Task: estimate the r2SCAN result for As on Si's site near the interface of SiO2 on Si0.75Ge0.25(001) strained to Si (site in the amorphous SiO2 film, 1.2 Å off interface 1, CN = 4 (O)) (remark: one site in one model; shallow levels aren't counted; includes a wider rearrangement of the stack; the defect moves or rebonds away from this site).
Answer: equilibrium charge state with EF = E_VBM of Si0.75Ge0.25 1 e and stable defect charge state at EF = EC of Si0.75Ge0.25 -1 e

Q: What does HSE06 give for a silicon vacancy near the interface of HfO2/SiO2 on Si0.75Ge0.25(001) coherently strained to Si (4.5 Å deep in Si0.75Ge0.25, measured from interface 4 (lower (001) face of Si0.75Ge0.25 against SiO2), 1 Ge + 3 Si neighbours) (remark: one site in one model; shallow levels aren't counted; includes a wider rearrangement of the stack)?
A: The equilibrium charge state with EF = E_VBM of Si0.75Ge0.25 is 0.00 e and the stable defect charge state at EF = EC of Si0.75Ge0.25 is -2 e.